DFT results

## Sr3Rh2Cu in R-3c, neutral Rh interstitial, 24-atom cell
DFT (LDA) results
density of states within about 0.4 eV of the Fermi level: 0.785 states/eV per atom

## In2ZnS2Se2 in P1, triclinic, Ni_Zn, 1/5 substitution
PET-OMat-S (machine-learned potential) results
substitution energy: 1.8 eV

## AlInSc4N6 in Pmm2, orthorhombic, Vac_N^{0} (site 4 of 6), 48-atom supercell, elemental reference states
PET-OMAD-S (machine-learned potential) results
formation energy: 2.5 eV

## LaCsTe2 in R-3m, rhombohedral
r2SCAN+D3(BJ)-ATM results
volume: 43 Å³ per atom

## Ru2TiGe, (110)-oriented slab, ~8 Å thick, outermost Ge replaced by Pb
DFT-PBEsol results
density of states within about 0.2 eV of the Fermi level: 0.661 states/eV per atom

## Au4Cu5Ti in C2/m, monoclinic
EAM (force field) results
shear modulus (Hill average): 28.32 GPa
Young's modulus (Hill average): 78.30 GPa
highest zone-centre vibration of the computed cell: 251.0 cm⁻¹
energy of mixing from TiAu9 and TiCu9 in the C2/m structure: -112.6 meV/atom
Poisson's ratio (Hill average): 0.383
longitudinal speed of sound in a polycrystal: 3.355 km/s

## Ru2GeSi in Fm-3m, cubic, (1 1 0) surface plane, 8.4-Å-thick slab
DFT-r2SCAN results
remark: doubtful
density of states within about 0.2 eV of the Fermi level: 0.384 states/eV per atom

## Ga3In3P4As2 in Pmm2, orthorhombic, P_As^{0} (next to 4 In), cell size N_atoms = 24
DFT (LDA) results
computed widest gap near the Fermi level: 0.286 eV
computed gap between filled and empty levels: 0.286 eV

## PtNiCu2 in I4/mmm
DFT-r2SCAN results
remark: doubtful: the cells may be in different spin or electronic states, so their differences needn't come from the stated change
density of states within about 0.4 eV of the Fermi level: 1.225 states/eV per atom

## ZnLiCl3 in C2/m, monoclinic, 2D sheet, 2 ML
HSE06+D3 results
cleavage energy: 0.2 J/m²

## Rh3SmC in R-3m, rhombohedral, Hf_Sm, 1/7 substitution
DFT-PBEsol results
lattice constant a: 5.854 Å
lattice constant c: 7.164 Å
mean distance from the doped site to its 12 nearest neighbours: 2.829 Å
change in volume per atom: -0.800 %

## AlInS2 in I4/mcm, tetragonal
DFT-PBEsol results
remark: without LO-TO splitting
highest zone-center phonon: 507 cm⁻¹

## AlCrMnO4 in Imma, orthorhombic, Vac_Al^{0}, 28-atom supercell, elemental reference states
DFT-PBEsol results
formation energy: 6.2 eV

## Fe4MnV5 in P4/mmm, tetragonal, (1 1 0) surface plane, 4.0-Å-thick slab
DFT-PBEsol results
mean distance to the nearest neighbour: 2.288 Å
distance between the film's outermost nuclei: 2.026 Å
shortest distance between two atoms: 2.279 Å

## Al2In4P3SbAs2 in R3, rhombohedral
PBEsol+D3(BJ) results
remark: doubtful: it includes the strain energy of another functional's geometry
formation energy: -0.1 eV per atom

## Sn3Ni2RhLa3, (10-10)-oriented slab, ~13 Å thick, indexed on the ordered crystal's axes, outermost La replaced by Pr
DFT-PBEsol results
work function: 2.9 eV